DFT results

formula; system; method; remark; average Nd bond length [Å]; length of the shortest bond to any neodymium atom [Å]; effective coordination number of Nd; max. Nd displacement from ideal site [Å]; average Sr bond length [Å]; length of the shortest bond to any strontium atom [Å]
Nd-substituted SrZrO3 perovskite (2 Nd replacing Sr, 1 Sr vacancy, 8-f.u. cell); lowest-energy ordering sampled, stress-free Pm structure; r²SCAN+rVV10; not checked against measurements; 2.521; 2.388; 7.9; 0.32; 2.644; 2.450